Computed values

At the rev-vdW-DF2 level, a two-dimensional crystal of Mo₂S₃Se (space group P2₁/m, No. 11) (number of layers: 2) (remark: doubtful) shows a CBM effective mass of 0.64 m0.
According to PBE, Na₂BaMgN₂O₈ (space group P3̄, No. 147) has a CBM effective mass of 0.70 m0.